DFT results

At the HSE06 hybrid DFT level, a P–C defect pair ($\mathrm{P_{Si}}$–$\mathrm{C_{O}}$) in alpha-quartz SiO$_{2}$ (space group P3$_{2}$21, no. 154) (charge 0, spin 1/2, about C1 symmetry, nucleus: O with 2 Si at 1.60 to 1.62 Å, 2.77 Å from the atom with the most spin) shows a principal ¹⁷O hyperfine value (smallest in size) of -1.08 MHz, a principal ¹⁷O hyperfine value (middle in size) of -1.46 MHz, a principal ¹⁷O hyperfine value (largest in size) of -4.11 MHz and a core-polarization part of the isotropic ¹⁷O hyperfine coupling of 0.40 MHz.
At the HSE06 hybrid DFT level, Mo on the Hf site ($\mathrm{Mo_{Hf}}$) in monoclinic HfO$_{2}$ (charge -2, spin 1, about C1 symmetry, nucleus: O with 3 Hf at 2.07 to 2.12 Å, 2.65 Å from the atom with the most spin) (remark: this charge is never the stable one) shows a principal ¹⁷O hyperfine value (smallest in size) of -16.4 MHz, a principal ¹⁷O hyperfine value (middle in size) of -17.5 MHz, a principal ¹⁷O hyperfine value (largest in size) of -25.3 MHz and a core-polarization part of the isotropic ¹⁷O hyperfine coupling of 2.08 MHz.
According to HSE06 hybrid DFT, a vacancy–C defect pair ($\mathrm{Va_{Al}}$–$\mathrm{C_{Al}}$) in α-Al$_{2}$O$_{3}$ (charge 0, spin 1, about C1 symmetry, nucleus: O with 3 Al at 1.87 to 1.94 Å, 5.09 Å from the atom with the most spin) (remark: the ground state is unsure) has a principal ¹⁷O hyperfine value (smallest in size) of 35.1 MHz, a principal ¹⁷O hyperfine value (middle in size) of 35.5 MHz, a principal ¹⁷O hyperfine value (largest in size) of -148 MHz and a core-polarization part of the isotropic ¹⁷O hyperfine coupling of 51.1 MHz.